At the r2SCAN meta-GGA level, As3Ba3CuLi2 (P3m1) shows a net magnetization of 0.00 μ_B/atom.

According to DFT (PBEsol), TlPaO4 (P-4m2) has a net magnetization of 0.00 μ_B/atom.

At the r2SCAN meta-GGA level, BLaPbS4 (P2_1) shows a net magnetization of 0.00 μ_B/atom.

At the HSE06+D3 level, InCl3 (P63/mmc) shows a net magnetization of 0.00 μ_B/atom.

At the r2SCAN+rVV10 level, Sr4Ge4SeS7 (P21) shows a net magnetization of 0.00 μ_B/atom.

At the r2SCAN meta-GGA level, AlLiSn (P6_3mc) shows a net magnetization of 0.00 μ_B/atom.

At the DFT (PBEsol) level, BLiMg (F-43m) shows a net magnetization of 0.00 μ_B/atom.

At the r2SCAN meta-GGA level, BaSrS2 (R-3m) shows a net magnetization of 0.00 μ_B/atom.

According to DFT (PBEsol), O2PdSr (P4/mmm) has a net magnetization of 0.00 μ_B/atom.

According to r2SCAN meta-GGA, AcHLiSb (P3m1) has a net magnetization of 0.00 μ_B/atom.

At the r2SCAN+rVV10 level, TaCo2Si2 (I4/mmm) shows a net magnetization of 0.00 μ_B/atom.

At the r2SCAN meta-GGA level, O6PaRa2Y (Fm-3m) shows a net magnetization of 0.00 μ_B/atom.

According to r2SCAN+rVV10, C3N6Sc2 (C2/m) has a net magnetization of 0.00 μ_B/atom.

At the r2SCAN meta-GGA level, NNbO (Pca2_1) shows a net magnetization of 0.00 μ_B/atom.

According to r2SCAN+D4, IClF2 (Pnma) has a net magnetization of 0.00 μ_B/atom.

At the r2SCAN meta-GGA level, Al2Hf3IrZr3 (P-62m) shows a net magnetization of 0.00 μ_B/atom.